| Formula | Symmetry | Method | Result |
|---|---|---|---|
| ZnNi2IrO6 | R3 | r2SCAN+U | field gradient Vzz (Ir) 5.25 ×10²¹ V/m²; field gradient's asymmetry (Ir) 0.00 |
| RbCaHgBr5 | C2/c | r2SCAN+rVV10 | field gradient Vzz (Hg) -10.7 ×10²¹ V/m²; field gradient's asymmetry (Hg) 0.23; quadrupole coupling size (Hg) 100 MHz; highest NQR line (Hg) 50.6 MHz |
| BaIrAl2 | Cmcm | r²SCAN | field gradient Vzz (Ir) 25.1 ×10²¹ V/m²; field gradient's asymmetry (Ir) 0.04 |
| CrIrO4 | Cmmm | r2SCAN+U | field gradient Vzz (Ir) -20.0 ×10²¹ V/m²; field gradient's asymmetry (Ir) 0.04 |
| Y6BiP4 | Cmcm | r2SCAN+rVV10 | field gradient Vzz (Bi) -27.8 ×10²¹ V/m²; field gradient's asymmetry (Bi) 0.54; quadrupole coupling size (Bi) 284 MHz; highest NQR line (Bi) 46.1 MHz |
| Y9Mg4Ir | P63/mmc | r²SCAN | field gradient Vzz (Ir) 40.3 ×10²¹ V/m²; field gradient's asymmetry (Ir) 0.00; quadrupole coupling size (Ir) 796 MHz; highest NQR line (Ir) 398 MHz |
| CaLaAuSe3 | Cmcm | r2SCAN+rVV10 | field gradient Vzz (Au) 10.9 ×10²¹ V/m²; field gradient's asymmetry (Au) 0.81; quadrupole coupling size (Au) 144 MHz; highest NQR line (Au) 79.7 MHz |
| LiCeZr2N4 | Cmcm | r²SCAN | field gradient Vzz (Li) -0.03 ×10²¹ V/m²; field gradient Vzz (Zr) -2.90 ×10²¹ V/m²; field gradient's asymmetry (Zr) 0.69; quadrupole coupling size (Zr) 12.3 MHz; highest NQR line (Zr) 3.43 MHz |
| PtZn5 | P-62m | r²SCAN | field gradient Vzz (Pt) 2.26 ×10²¹ V/m²; field gradient's asymmetry (Pt) 0.00 |
| Zr2IrGa | P21/m | r²SCAN | field gradient Vzz (Ir) 26.4 ×10²¹ V/m²; field gradient's asymmetry (Ir) 0.04; quadrupole coupling size (Ir) 521 MHz; highest NQR line (Ir) 260 MHz |
| Sc5Ni2Pt | I4/mcm | r²SCAN | field gradient Vzz (Pt) -7.10 ×10²¹ V/m²; field gradient's asymmetry (Pt) 0.00 |
| PrAuSn | P63mc | r²SCAN | field gradient Vzz (Au) 10.9 ×10²¹ V/m²; field gradient's asymmetry (Au) 0.00; quadrupole coupling size (Au) 145 MHz; highest NQR line (Au) 72.3 MHz |